| Compound | Case | Method | Remark | Initial-state contribution to the N 1s core-level shift relative to the substrate peak [eV] |
|---|---|---|---|---|
| bare TiN(100) | N atom (in C3H8N; bonded to 2 C, and to Ti of the surface) of the adsorbed product of the step Zr(NEtMe)4 → Zr(NEtMe)3* + NEtMe*, coverage 0.86 per nm² | r2SCAN ΔSCF on r2SCAN+rVV10 geometries | its lab check passed, but had no case like this; the product may have lower forms | -0.27 |